First-principles data

Mg5Zn2O7 (C2/m) by PBE+D3 -> electron effective mass 0.31 m0
SiC₃O₈ (C2) by r2SCAN meta-GGA -> electron effective mass 3.26 m0
Mg₂CdZnO₄ (P4mm) by DFT (PBEsol) -> electron effective mass 0.24 m0
Hf₃S₅Se (R3) by DFT-LDA -> electron effective mass 0.54 m0